First-principles data

formula & symmetry & functional & result \\
\hline
FeCo2AlC & P4/mmm & r²SCAN & ε″ (interband, 3 eV) 8.9; ε″ (interband, 5 eV) 9.0 \\
PdTi$_{4}$S$_{8}$ & C2/m, No. 12 & r²SCAN & ε″ (interband, 3 eV) 7.6; ε″ (interband, 5 eV) 8.4 \\
TaNi$_{3}$Pd$_{2}$ & Cmmm, No. 65 & r²SCAN & ε″ (interband, 3 eV) 21; ε″ (interband, 5 eV) 7.6 \\
Mn$_{3}$Co$_{8}$Si$_{5}$ & Pm$\bar{3}$m, No. 221 & r²SCAN & ε″ (interband, 0.5 eV) 64; ε″ (interband, 0.75 eV) 19; ε″ (interband, 1 eV) 12; ε″ (interband, 1.25 eV) 9.9; ε″ (interband, 1.5 eV) 8.5; ε″ (interband, 2 eV) 14 \\
YRhSb & Pnma, No. 62 & r²SCAN & ε″ (interband, 0.5 eV) 30; ε″ (interband, 0.75 eV) 16; ε″ (interband, 1 eV) 12; ε″ (interband, 1.25 eV) 16; ε″ (interband, 1.5 eV) 14; ε″ (interband, 2 eV) 12 \\
ordered SnAs$_{0.8}$P$_{0.2}$ & I4/mmm, No. 139 & r²SCAN & ε″ (interband, 0.5 eV) 10; ε″ (interband, 0.75 eV) 2.8; ε″ (interband, 1 eV) 1.4; ε″ (interband, 1.25 eV) 3.7; ε″ (interband, 1.5 eV) 19; ε″ (interband, 2 eV) 53 \\
In$_{6}$Ga$_{8}$Sn & R$\bar{3}$, No. 148 & r²SCAN & ε″ (interband, 0.5 eV) 77; ε″ (interband, 0.75 eV) 56; ε″ (interband, 1 eV) 43; ε″ (interband, 1.25 eV) 45; ε″ (interband, 1.5 eV) 45; ε″ (interband, 2 eV) 23 \\
Na$_{3}$Si$_{17}$ & Fd$\bar{3}$m, No. 227 & r²SCAN & ε″ (interband, 0.5 eV) 49; ε″ (interband, 0.75 eV) 18; ε″ (interband, 1 eV) 6.1; ε″ (interband, 1.25 eV) 3.7; ε″ (interband, 1.5 eV) 2.2; ε″ (interband, 2 eV) 1.3 \\
La$_{3}$Ir$_{3}$Si$_{7}$ & Amm2, No. 38 & r²SCAN & ε″ (interband, 0.5 eV) 56; ε″ (interband, 0.75 eV) 42; ε″ (interband, 1 eV) 34; ε″ (interband, 1.25 eV) 28; ε″ (interband, 1.5 eV) 26; ε″ (interband, 2 eV) 17 \\
Ba$_{2}$MgAu$_{3}$Al$_{4}$ & P$\bar{4}$m2, No. 115 & r²SCAN & ε″ (interband, 0.5 eV) 74; ε″ (interband, 0.75 eV) 38; ε″ (interband, 1 eV) 23; ε″ (interband, 1.25 eV) 20; ε″ (interband, 1.5 eV) 22; ε″ (interband, 2 eV) 14 \\
Ir$_{2}$CrGe & I4/mmm, No. 139 & r²SCAN & ε″ (interband, 0.5 eV) 27; ε″ (interband, 0.75 eV) 25; ε″ (interband, 1 eV) 21; ε″ (interband, 1.25 eV) 23; ε″ (interband, 1.5 eV) 28; ε″ (interband, 2 eV) 34 \\
Ni$_{2}$CoGe & I4/mmm, No. 139 & r²SCAN & ε″ (interband, 0.5 eV) 69; ε″ (interband, 0.75 eV) 73; ε″ (interband, 1 eV) 57; ε″ (interband, 1.25 eV) 39; ε″ (interband, 1.5 eV) 35; ε″ (interband, 2 eV) 25 \\
Ni$_{2}$Ga$_{3}$ & P$\bar{3}$m1, No. 164 & r²SCAN & ε″ (interband, 3 eV) 13; ε″ (interband, 5 eV) 12 \\
Mg$_{3}$Zn$_{2}$In & Cmmm, No. 65 & r²SCAN & ε″ (interband, 0.5 eV) 122; ε″ (interband, 0.75 eV) 70; ε″ (interband, 1 eV) 27; ε″ (interband, 1.25 eV) 16; ε″ (interband, 1.5 eV) 10; ε″ (interband, 2 eV) 12 \\
Y$_{2}$ZnGa$_{9}$ & P4/mmm, No. 123 & r²SCAN & ε″ (interband, 3 eV) 13; ε″ (interband, 5 eV) 4.7 \\
MnCuZn$_{2}$ & Fm$\bar{3}$m, No. 225 & r²SCAN & ε″ (interband, 0.5 eV) 11; ε″ (interband, 0.75 eV) 9.3; ε″ (interband, 1 eV) 7.4; ε″ (interband, 1.25 eV) 8.1; ε″ (interband, 1.5 eV) 18; ε″ (interband, 2 eV) 6.4 \\
YRhH$_{3}$ & Cmcm, No. 63 & r²SCAN & ε″ (interband, 3 eV) 8.5; ε″ (interband, 5 eV) 5.1 \\
Ho2OsB6 & Pbam & r²SCAN & ε″ (interband, 0.5 eV) 16; ε″ (interband, 0.75 eV) 11; ε″ (interband, 1 eV) 10; ε″ (interband, 1.25 eV) 11; ε″ (interband, 1.5 eV) 13; ε″ (interband, 2 eV) 14 \\
BaPdPtGa$_{3}$ & Cmcm, No. 63 & r²SCAN & ε″ (interband, 0.5 eV) 57; ε″ (interband, 0.75 eV) 40; ε″ (interband, 1 eV) 27; ε″ (interband, 1.25 eV) 24; ε″ (interband, 1.5 eV) 21; ε″ (interband, 2 eV) 18 \\
Sc2RhSi & Amm2 & r²SCAN & ε″ (interband, 0.5 eV) 63; ε″ (interband, 0.75 eV) 39; ε″ (interband, 1 eV) 41; ε″ (interband, 1.25 eV) 34; ε″ (interband, 1.5 eV) 24; ε″ (interband, 2 eV) 16 \\
V2RuGa & Immm & r²SCAN & ε″ (interband, 0.5 eV) 74; ε″ (interband, 0.75 eV) 50; ε″ (interband, 1 eV) 37; ε″ (interband, 1.25 eV) 32; ε″ (interband, 1.5 eV) 26; ε″ (interband, 2 eV) 28 \\
Co2NiSi2 & Pmma & r²SCAN & ε″ (interband, 0.5 eV) 35; ε″ (interband, 0.75 eV) 33; ε″ (interband, 1 eV) 30; ε″ (interband, 1.25 eV) 27; ε″ (interband, 1.5 eV) 26; ε″ (interband, 2 eV) 16 \\
ScPd$_{5}$In$_{4}$ & P4/mmm, No. 123 & r²SCAN & ε″ (interband, 0.5 eV) 65; ε″ (interband, 0.75 eV) 30; ε″ (interband, 1 eV) 17; ε″ (interband, 1.25 eV) 12; ε″ (interband, 1.5 eV) 11; ε″ (interband, 2 eV) 10 \\
Ca2PdSn8 & P4/mmm & r²SCAN & ε″ (interband, 3 eV) 10; ε″ (interband, 5 eV) 5.2 \\
Ti$_{4}$Rh$_{5}$In & P4/mmm, No. 123 & r²SCAN & ε″ (interband, 0.5 eV) 71; ε″ (interband, 0.75 eV) 39; ε″ (interband, 1 eV) 33; ε″ (interband, 1.25 eV) 29; ε″ (interband, 1.5 eV) 23; ε″ (interband, 2 eV) 17 \\
TiGa3 & Pm-3m & r²SCAN & ε″ (interband, 0.5 eV) 57; ε″ (interband, 0.75 eV) 37; ε″ (interband, 1 eV) 27; ε″ (interband, 1.25 eV) 18; ε″ (interband, 1.5 eV) 14; ε″ (interband, 2 eV) 17 \\
InTeS$_{2}$ & R$\bar{3}$m, No. 166 & r²SCAN+rVV10 & ε″ (interband, 0.5 eV) 0.81; ε″ (interband, 0.75 eV) 1.7; ε″ (interband, 1 eV) 6.4; ε″ (interband, 1.25 eV) 7.2; ε″ (interband, 1.5 eV) 6.4; ε″ (interband, 2 eV) 3.0 \\
WFeRu2 & P4/mmm & r²SCAN & ε″ (interband, 0.5 eV) 87; ε″ (interband, 0.75 eV) 61; ε″ (interband, 1 eV) 53; ε″ (interband, 1.25 eV) 48; ε″ (interband, 1.5 eV) 48; ε″ (interband, 2 eV) 43 \\
CaSc$_{3}$Pd$_{8}$ & R3m, No. 160 & r²SCAN & ε″ (interband, 0.5 eV) 96; ε″ (interband, 0.75 eV) 54; ε″ (interband, 1 eV) 38; ε″ (interband, 1.25 eV) 34; ε″ (interband, 1.5 eV) 26; ε″ (interband, 2 eV) 23 \\
SrScAs & I4/mmm, No. 139 & r²SCAN+rVV10 & ε″ (interband, 3 eV) 11; ε″ (interband, 5 eV) 8.8 \\
Pd$_{6}$AuSn$_{2}$ & C2/m, No. 12 & r²SCAN & ε″ (interband, 3 eV) 8.1; ε″ (interband, 5 eV) 6.3 \\
SrGa2Sn & Pnma & r²SCAN & ε″ (interband, 0.5 eV) 69; ε″ (interband, 0.75 eV) 40; ε″ (interband, 1 eV) 25; ε″ (interband, 1.25 eV) 29; ε″ (interband, 1.5 eV) 32; ε″ (interband, 2 eV) 27 \\